## La2Pd6B (P-3m1)
r²SCAN results
atomic volume: 17.7 A^3/atom

## IrAsTe (P21/c)
PBEsol results
atomic volume: 20.3 A^3/atom

## LaCoRhPt3 (Imma)
r²SCAN results
remark: not the ground state
atomic volume: 17.9 A^3/atom

## MgSiPAs (Cc)
PBEsol results
atomic volume: 21.9 A^3/atom